compound  case  theory  ¹⁴N principal hyperfine coupling constant (smallest in magnitude) [MHz]  intermediate-magnitude principal value of the ¹⁴N hyperfine tensor [MHz]  principal ¹⁴N hyperfine coupling constant of largest magnitude [MHz]  core spin-polarisation contribution to the ¹⁴N Fermi contact term [MHz]
wurtzite AlN  (S_N–V_N) defect complex, charge -1, spin 1/2, about C1 symmetry, nucleus: N with 4 Al at 1.86 to 1.97 Å, 1.97 Å from the atom with the most spin  HSE06  27.7  27.9  35.1  -1.85